Simulation summary

CaAg2GeS4 (space group I222) | HSE12s | calculated minimum direct band gap 1.835 eV | hole effective mass m_h* harmonically averaged over directions 0.409 mₑ